Task: estimate the one-shot HSE06 on r²SCAN+rVV10 orbitals and geometries result for a vacuum-separated Hf₀.₅Zr₀.₅O₂ (1̄11) slab containing 6 cation layers and constructed from the monoclinic structure (space group P21/c) (alternating Hf/Zr cation planes, unpassivated, 2 Sm_Hf + 1 V_O per 44 Å² surface cell, dopants in the top cation layer) (remark: not checked against measurements; the k-mesh can miss a band edge; 4f levels left out).
Answer: dopant-side surface ionization potential 6.32 eV, ionisation energy of the far face 7.59 eV, depth of the conduction band minimum below the vacuum level of the face near the dopants 1.43 eV, surface electron affinity on the side of the slab furthest from the dopant atoms 2.69 eV and calculated band gap (counting any surface states) 4.89 eV

Task: estimate the one-shot HSE06 on r²SCAN+rVV10 orbitals and geometries result for a free-standing (101) film of 6 cation layers cut from tetragonal (P42/nmc) Hf0.5Zr0.5O2 (indexed on a 3.6 × 3.6 × 5.2 Å cell, Hf and Zr in alternate planes, with 2 H2O taken up on each face, doped with 1 Ge for Hf per 45 Å² cell, dopants in the outermost cation layer at the face with the higher vacuum level before doping) (remark: not checked against measurements; sensitive to the arrangement of H; the k-mesh can miss a band edge).
Answer: ionization potential, face with the higher vacuum level before doping 7.57 eV, IE at the face with the lower vacuum level in the undoped film 7.43 eV, EA of the face with the higher vacuum level before doping 1.71 eV, electron affinity at the face with the lower pre-doping vacuum level 1.57 eV and calculated band gap (counting any surface states) 5.86 eV

Q: What does r²SCAN+rVV10 give for a free-standing (010) film of 6 cation layers cut from polar orthorhombic (Pca21) ZrO2 (polar axis c, 2×1 cell, bare, doped with 2 La for Zr and 1 O vacancy per 54 Å² cell, dopants in the outermost cation layer) (remark: not checked against measurements; includes a lasting rearrangement of the host; the k-mesh can miss a band edge)?
A: The dopant-side surface ionization potential is 5.94 eV, the ionisation energy of the far face is 8.00 eV, the depth of the conduction band minimum below the vacuum level of the face near the dopants is 1.87 eV, the surface electron affinity on the side of the slab furthest from the dopant atoms is 3.93 eV and the calculated band gap (counting any surface states) is 4.07 eV.

Q: What does r²SCAN+rVV10 give for a vacuum-separated ZrO₂ (111) slab containing 6 cation layers and constructed from the monoclinic structure (space group P21/c) (2 Zr replaced by Y in the middle of the film, with 1 O vacancy, per 49 Å² cell, no adsorbates) (remark: not checked against measurements; the k-mesh can miss a band edge)?
A: The ionization energy of the surface with the higher vacuum level is 7.11 eV, the ionization energy (IE) on the side with the lower vacuum energy is 6.86 eV, the EA (higher-vacuum-level surface) is 3.16 eV, the χ (surface with lower E_vac) is 2.91 eV and the calculated band gap (counting any surface states) is 3.95 eV.